First-principles data

Calculations on YCu2Au4 (space group #139) with r2SCAN meta-GGA yield a minimum Cu–Cu interatomic distance of 2.59 Å, a minimum Au–Au interatomic distance of 2.76 Å and a nearest-neighbour Y–Au distance of 2.92 Å. Calculations on RbTlHgCl6 (space group #149) with r2SCAN+rVV10 yield a nearest-neighbour Tl–Cl distance of 2.61 Å, a nearest-neighbour Hg–Cl distance of 2.67 Å and a nearest-neighbour Rb–Cl distance of 3.23 Å. Calculations on Zr4AuInN2 (space group P-6m2) with r2SCAN meta-GGA yield a nearest-neighbour Zr–N distance of 2.27 Å, a nearest-neighbour Zr–Au distance of 2.94 Å and a nearest-neighbour Zr–In distance of 3.12 Å. With r2SCAN+rVV10, we obtain for NaSrPu2Te4 (space group P2/m) a nearest-neighbour Pu–Te distance of 3.18 Å, a nearest-neighbour Na–Te distance of 3.26 Å and a nearest-neighbour Sr–Te distance of 3.29 Å. With r2SCAN meta-GGA, we obtain for Hf2RuSi2 (space group P4/mbm) a minimum Si–Si interatomic distance of 2.41 Å, a nearest-neighbour Ru–Si distance of 2.44 Å and a nearest-neighbour Hf–Si distance of 2.66 Å. With r2SCAN meta-GGA, we obtain for Ca2Ni3IrSb4 (space group #115) a nearest-neighbour Ni–Sb distance of 2.48 Å, a nearest-neighbour Ir–Sb distance of 2.61 Å and a nearest-neighbour Ca–Sb distance of 3.32 Å. With r2SCAN+rVV10, we obtain for C10H8N2O3S (space group #2) a nearest-neighbour H–N distance of 1.04 Å, a nearest-neighbour C–H distance of 1.08 Å, a nearest-neighbour C–N distance of 1.33 Å, a minimum C–C interatomic distance of 1.38 Å and a nearest-neighbour O–S distance of 1.45 Å. With r2SCAN meta-GGA, we obtain for YbFeON (space group #29) a nearest-neighbour Fe–N distance of 1.87 Å, a nearest-neighbour Fe–O distance of 2.08 Å and a nearest-neighbour Yb–O distance of 2.20 Å. With r2SCAN meta-GGA, we obtain for Sr2Pd4GaAs3 (space group P-4m2) a nearest-neighbour Pd–As distance of 2.52 Å, a nearest-neighbour Pd–Ga distance of 2.55 Å and a nearest-neighbour Sr–As distance of 3.32 Å. Calculations on Rb3NbTe3Se (space group #160) with r2SCAN+rVV10 yield a nearest-neighbour Nb–Se distance of 2.37 Å, a nearest-neighbour Nb–Te distance of 2.64 Å and a nearest-neighbour Rb–Se distance of 3.33 Å. Calculations on LaHfNbIr2 (space group #119) with r2SCAN meta-GGA yield a nearest-neighbour Hf–Ir distance of 2.63 Å, a nearest-neighbour Nb–Ir distance of 2.63 Å and a nearest-neighbour La–Ir distance of 3.45 Å. With r2SCAN meta-GGA, we obtain for Mg2Pd5SnSi2 (space group #127) a nearest-neighbour Pd–Si distance of 2.41 Å, a nearest-neighbour Mg–Si distance of 2.77 Å and a nearest-neighbour Pd–Sn distance of 2.78 Å. With r2SCAN meta-GGA, we obtain for LiGdOSe (space group #129) a nearest-neighbour Gd–O distance of 2.27 Å and a nearest-neighbour Li–Se distance of 2.53 Å. Calculations on Cs3Tl2PuO6 (space group #12) with r2SCAN meta-GGA yield a nearest-neighbour Pu–O distance of 1.92 Å, a nearest-neighbour Tl–O distance of 2.54 Å and a nearest-neighbour Cs–O distance of 2.90 Å. Calculations on C12H14O10 (space group P-1) with r2SCAN+rVV10 yield a nearest-neighbour H–O distance of 0.98 Å, a nearest-neighbour C–H distance of 1.08 Å, a nearest-neighbour C–O distance of 1.22 Å and a minimum C–C interatomic distance of 1.39 Å. Calculations on CsAgNiCl6 (space group #149) with r2SCAN+U+rVV10 yield a nearest-neighbour Ni–Cl distance of 2.40 Å, a nearest-neighbour Ag–Cl distance of 2.50 Å and a nearest-neighbour Cs–Cl distance of 3.41 Å.